First-principles data

Calculations on the (11-21) surface plane of hexagonal calcium silver silicide Ca3Ag2Si4 (P-62m, hexagonal) with DFT-r2SCAN yield a surface energy σ of 0.90 J/m2.

With r2SCAN+D4, we obtain for the (11-26) surface plane of rhombohedral BN a surface energy σ of 3.24 J/m2.

With r2SCAN+rVV10, we obtain for the (001) surface plane of tetragonal lutetium ruthenium germanide LuRu2Ge2 (I4/mmm, tetragonal) (differently terminated) a surface energy σ of 1.57 J/m2.

Calculations on the (012) surface plane of orthorhombic calcium copper nickel nitride Ca2CuNiN2 (Pmmm, orthorhombic) (NSP calculation) with DFT-r2SCAN yield a surface energy σ of 1.46 J/m2.

Calculations on the (100) surface of LiLa2Os (Fm-3m) (another cut) with r2SCAN+rVV10 yield a surface energy σ of 1.07 J/m2.

With DFT-r2SCAN, we obtain for the (100) surface of TaVO5 (Pnma) a surface energy σ of 0.54 J/m2.

Calculations on the (100) surface plane of orthorhombic S3SiSn (Pnma, orthorhombic) with r2SCAN+rVV10 (remark: perhaps lowered by a distortion) yield a surface energy σ of 0.29 J/m2.

With DFT-r2SCAN, we obtain for the (0001) surface plane of trigonal ordered Rb0.5K0.5AlGe (P-3m1, trigonal) a surface energy σ of 0.43 J/m2.

Calculations on the (311) surface plane of cubic beryllium aluminum oxide BeAl2O4 (Fd-3m, cubic) with DFT-r2SCAN (remark: may be polar) yield a surface energy σ of 2.00 J/m2.

Calculations on the (100) surface plane of cubic intermetallic La3Tl (Pm-3m, cubic) with DFT-PBE yield a surface energy σ of 0.76 J/m2.

With DFT-r2SCAN, we obtain for the (211) surface plane of monoclinic intermetallic BaPdTl (C2/m, monoclinic) a surface energy σ of 0.52 J/m2.

With DFT-r2SCAN, we obtain for the (031) surface plane of orthorhombic thulium palladium germanide TmPdGe (Imm2, orthorhombic) a surface energy σ of 1.26 J/m2.

Calculations on the (01-12) surface plane of rhombohedral ordered Mg0.5Hg0.5O (R-3m, rhombohedral) with r2SCAN+rVV10 yield a surface energy σ of 0.69 J/m2.

With DFT-r2SCAN, we obtain for the (111) surface plane of cubic intermetallic CaScRh2 (Fm-3m, cubic) a surface energy σ of 1.50 J/m2.

With DFT-PBE, we obtain for the (0001) surface of BaPd2 (P6/mmm) a surface energy σ of 0.80 J/m2.

With r2SCAN+rVV10, we obtain for the (111) surface plane of cubic intermetallic BaPt (Pm-3m, cubic) a surface energy σ of 0.80 J/m2.

Calculations on the (10-12) surface of CaCuSi (P63/mmc) with DFT-r2SCAN yield a surface energy σ of 0.98 J/m2.

Calculations on the (0001) surface plane of hexagonal sodium tungsten phosphide NaW2P3 (P63/mmc, hexagonal) (differently terminated) with DFT-PBE yield a surface energy σ of 1.07 J/m2.

With r2SCAN+rVV10, we obtain for the (10-11) surface plane of trigonal rubidium yttrium sulfide RbYS2 (P-3m1, trigonal) a surface energy σ of 0.61 J/m2.

Calculations on the (110) surface of WSiO5 (Cc) with r2SCAN+rVV10 yield a surface energy σ of 1.34 J/m2.

With r2SCAN+rVV10, we obtain for the (01-13) surface plane of trigonal Cd2Cl2O (P-3m1, trigonal) a surface energy σ of 0.22 J/m2.

Calculations on the (110) surface plane of cubic scandium palladium oxide Sc3PdO (Pm-3m, cubic) with DFT-r2SCAN yield a surface energy σ of 1.21 J/m2.

With r2SCAN+rVV10, we obtain for the (010) surface plane of monoclinic AlI5Mg2Te (Cm, monoclinic) a surface energy σ of 0.08 J/m2.

Calculations on the (10-11) surface plane of rhombohedral Ba2CuIO2 (R-3m, rhombohedral) with r2SCAN+rVV10 yield a surface energy σ of 0.59 J/m2.